First-principles data

1. ScAgTe2 (R3m): HSE06+D3 theoretical band gap 0.9 eV
2. BaSr3Zn4O8 (Pm): HSE06 theoretical band gap 3.8 eV
3. K3H2F (Immm): r²SCAN+D3(BJ) mean electron effective mass 0.70 electron masses
4. MnPd2PtO6 (Cmmm), ε_biax = -0.75% in the (001) plane: PBEsol volume 11 Å³ per atom
5. Sb2Se2Te (R-3m), +1.5% [11-20]/[0001] shear strain: r²SCAN+rVV10 energy relative to the unstrained cell 0.450 meV/atom, shear stress 0.332 GPa
6. SnGe3Si6 (R3m): LDA volume 22 Å³ per atom
7. Ba2Cd3Ag (R-3m): PBEsol density of states within about 0.2 eV of the Fermi level 0.880 states/eV per atom, shear modulus (Hill average) 12.77 GPa, Young's modulus (Hill average) 34.35 GPa, elastic constant C11 50.00 GPa, elastic constant C12 28.96 GPa, elastic constant C13 30.04 GPa
8. Be5CdTe6 (P31m): HSE06 theoretical smallest direct gap 3.132 eV
9. WNb2Mo3 (Cmmm): HSEsol density of states within about 0.2 eV of the Fermi level 0.420 states/eV per atom
10. InGeGaTe3 (I4mm), (100)-plane biaxial strain: +2%, cell clamped out of plane: r2SCAN energy relative to the unstrained cell 5.536 meV/atom, mean in-plane stress, positive in tension 1.533 GPa
11. ZnAgVO4 (I-4): r2SCAN (remark: doubtful) hole mass (harmonic mean over directions) 2.029 m_e
12. Ta2NbRu (P4/mmm), -2.25% biaxial strain in the (100) plane, other dimensions held: LDA theoretical band gap 0.0 eV